Simulation summary

We ran DD-PBE0 on HSE06 geometries on Hg_Sn in tetragonal rutile SnO2 (charge 0, spin 1, about D2h symmetry, nucleus: Sn with 6 O at 2.05 to 2.07 Å, 3.75 Å from the atom with the most spin, mean of 4 alike) (remark: the isotropic part lacks core polarization) and found that its a_iso(¹¹⁹Sn) is 52.8 MHz and its anisotropic part (A∥ − a)/2 of the ¹¹⁹Sn hyperfine interaction is -1.59 MHz.